* ZnTe (F-43m), +1.12% shear strain between [110] and [001]: SG4 hole mass (harmonic mean over directions) 0.187 m_e, energy relative to the unstrained cell 0.327 meV/atom, shear stress 0.350 GPa [lab value: unstrained ZnTe (zincblende, F-43m): hole mass = 0.65 m_e (300 K)]
* triclinic C₆H₂B₂Cl₂O₄ (P1̄), pressurized to 2 GPa: rVV10 (remark: doubtful) hole mass (harmonic mean over directions) 1.451 m_e
* monoclinic C₄H₉PO₄S (Pc), +2% axial strain in the [001] direction: rVV10 hole mass (harmonic mean over directions) 1.865 m_e, energy relative to the unstrained cell 0.103 meV/atom, uniaxial stress, positive in tension 0.278 GPa
* C10H12O8 (P-1), at 1.5 GPa: BLYP+D3 (remark: doubtful) hole mass (harmonic mean over directions) 4.956 m_e